[SevenNet-0 (machine-learned potential)] Ru-Ti compound RuTi (Pm-3m), (110) surface, t_film = 10.7 Å: surface energy σ = 1.66 J/m2
[rigid-ion Morse (force field)] theta-Al2O3, (001) surface, t_film = 16.4 Å: surface energy σ = 2.47 J/m2; vs observed: Al2O3 (phase not stated): mean surface energy = 0.905 J/m² (polycrystal)
[HSE06@PBE] HgZnS2 (P3m1), (11-20) surface, 5.9 Å film: computed bandgap energy = 2.80 eV
[DFT-r2SCAN] ScTaFe2 (Fm-3m), (110) surface, 4.3 Å film (remark: doubtful): workfunction = 3.90 eV
[DFT-PBE] CoNiAs2 (cobalt nickel arsenide) (P-3m1), (11-20) surface, t_film = 7.2 Å: surface energy σ = 0.98 J/m2
[DFT-PBE] AuCu5 (P2/m), (001) surface, 6.4 Å film: density of electronic states g(E) within roughly 0.2 eV on either side of the Fermi level = 0.389 states/eV per atom
[r2SCAN+rVV10] Sc2Te3 (scandium telluride) (R-3m), sheet, 3-layer: IP = 5.49 eV
[vdW-DF-C09] InGaSSe, neutral Ga vacancy in a sheet, 36-atom cell, from the pure elements (remark: doubtful: it includes the strain energy of another functional's geometry): formation energy = 2.30 eV
[MACE-MPA-0+D3(BJ) (machine-learned potential)] β-AlGaO3 (C2/m): mixing energy relative to Al2O3 and Ga2O3 in the C2/m structure = -11.04 meV/atom
[BLYP] Li4NH, (001) film, t ≈ 10 Å, outermost Li atoms replaced with Cu: computed bandgap energy = 0.78 eV
[DFT-PBEsol] PbAlGaO4 (lead aluminum gallium oxide) (Cc): average distance from Ga to its 4 nearest neighbors = 1.844 Å, average distance from Al to its 4 nearest neighbors = 1.768 Å
[mBJ] InGa2Al3N6 (indium gallium aluminum nitride) (P3m1): computed largest energy gap near the Fermi level = 1.940 eV, computed ε(lowest unoccupied) − ε(highest occupied) = 1.940 eV
[PBE+D3(BJ)] Ti2CO2 (I-4m2), P replacing C (P_C), substituted fraction x = 1/5 (remark: doubtful): net spin magnetic moment per cell = 0.398 Bohr magnetons, largest local spin magnetic moment μ_spin = 0.032 Bohr magnetons
[DFT (LDA)] VCoAg (Imm2) (remark: doubtful): density of electronic states g(E) within roughly 0.2 eV on either side of the Fermi level = 1.040 states/eV per atom, average Fermi velocity = 1.784 10⁵ m/s
[DFT-PBEsol] Mg2AsI (P3m1): E_f = -0.82 eV atom⁻¹
[DFT (LDA)] Bi2InSbS2Te4 (Pm), sheet, 2-layer (remark: doubtful): CBM depth below vacuum = 4.64 eV